First-principles data

Crystal  Symmetry  System  Method  Remark  M$_{tot}$ per cell [Bohr magnetons]  Maximum local spin moment [Bohr magnetons]
rhombohedral TiSi$_{4}$C$_{5}$  R3m, #160  N replacing C (NC) (site 4 of 5), 6.67% N-doped  DFT-LDA  doubtful  0.000  0.000